Q: What does RPBE//rev-vdW-DF2 give for SiCl₄(ads) → SiCl₃(ads) + Cl(ads) on the Cu(111) surface (remark: the reactant is unbound in this method, so this means little)?
A: The activation barrier from the adsorbed reactant is 1.31 eV.

Task: estimate the HSE06 result for an oxygen vacancy in sapphire (Al₂O₃) (charge -1, spin 1/2, about C1 symmetry, nucleus: O with 4 Al at 1.82 to 1.97 Å, 1.89 Å from the atom with the most spin) (remark: this charge is never the stable one).
Answer: net p spin on the atom (in its PAW sphere) 0.022 electrons

Task: estimate the PBE0-D3(BJ)/SMD//B3LYP-D4 result for the aqueous cleavage of the P-O bond of PO(OH)2-OSi(OH)3 (a cluster model of phosphosilicate glass) by HF (3 further explicit waters, etchant at 1 mol/L, associative path) (remark: this method missed its lab check).
Answer: Gibbs energy barrier at 25 °C (largest rise from the reactants or any minimum reached first) 113.0 kJ/mol and log10 of the Eyring rate per bond in s⁻¹ (25 °C, 1 mol/L of etchant) -7.0

Q: What does r2SCAN+rVV10 give for N2O adsorbed on bare β-Ga2O3(010) (coverage 0.73 per nm², intact) (remark: the surface is metastable, as it has a lower form)?
A: The net Bader charge on the adsorbate is 0.04 e and the vacuum level shift on adsorption is -0.42 eV.

Task: estimate the r2SCAN+rVV10 result for Sn-doped tetragonal ZrO₂ (P42/nmc) with 25% of the cation sites substituted (zero pressure, one Zr₂₄Sn₈O₆₄ SQS) (remark: the tetragonal cell is distorted, and is tetragonal only on average).
Answer: mean Born effective charge of Sn 4.43 e, mean Born effective charge of Zr 5.35 e and mean Born effective charge of O -2.56 e

Q: What does PBE0-D4//rev-vdW-DF2 give for solid Ni(C6H14NO)2 (C6H14NO has SMILES CN(C)C(C)(C)C[O-]) (molecular crystal, space group Pbca, 4 formula units per primitive cell) (remark: the same calculation in rev-vdW-DF2 missed its lab check on differences between like compounds; melting and decomposition are ignored; this method overstates metal-organics' vapor pressures, on average over tenfold)?
A: The log10 of the vapor pressure in Pa (25 °C) is -1.9, the log10 of the vapor pressure in Pa (125 °C) is 2.7, the log10 of the vapor pressure in Pa (175 °C) is 4.2, the log10 of the vapor pressure in Pa (225 °C) is 5.4 and the sublimation temperature at a vapor pressure of 1 Torr is 382 K.

Q: What does B2GP-PLYP-D3(BJ)//ωB97X-D3(BJ) give for gaseous InOI (name: iodooxoindium) (remark: not checked against measurements)?
A: The vertical ionization energy is 9.38 eV, the adiabatic ionization energy (the cation is rearranged) is 7.94 eV and the adiabatic electron affinity is 1.74 eV.

Q: What does rev-vdW-DF2 give for CH₃CHCH* → CH₂CHCH* + H* on the Si-terminated NiSi₂(111) surface (remark: this method missed its lab check)?
A: The activation barrier from the adsorbed reactant is 1.08 eV.

Q: What does RPBE + a Boltzmann size-effect model give for GeMgNi (#62) (no grain boundaries, completely diffuse surface scattering, orientation average) (remark: not checked against measurements; its bulk resistivity comes from a calculation that missed its lab check)?
A: The thin-film resistivity at 295 K (5 nm thick) is 38.9 μΩ cm, the thin-film resistivity at 295 K (10 nm thick) is 30.6 μΩ cm, the thin-film resistivity at 295 K (20 nm thick) is 26.2 μΩ cm and the thin-film resistivity at 295 K (50 nm thick) is 23.6 μΩ cm.

Q: What does LAK on r2SCAN geometries give for an O atom (bonded to 2 In and 2 Zn at 1.95 to 2.44 Å) in a-In–Ga–Zn–O with cation ratio In:Ga:Zn = 3:1:2 (defect-free, melt-quenched sample 3) (remark: such values missed their lab check; a learned potential made the glass)?
A: The quadrupole coupling C_Q of ¹⁷O is 2.68 MHz.

Task: estimate the optB88-vdW//r2SCAN+rVV10 result for the reaction OH* + aniline → NHPh* + H2O on α-cristobalite SiO₂(101) surface with a single-silanol density of 4.9 nm⁻² (1.63 nm² supercell) (remark: not checked against measurements).
Answer: reaction energy (from the separated reactants to the adsorbed products) -0.06 eV, reaction energy (from the separated reactants to the separated products) 0.55 eV, reaction energy (from the separated reactants to the separated products, with the surface annealed) 0.07 eV and desorption energy of the gaseous product 0.62 eV

Task: estimate the rev-vdW-DF2 result for Rh₃Si₄ (#62).
Answer: energy of formation -0.67 eV per atom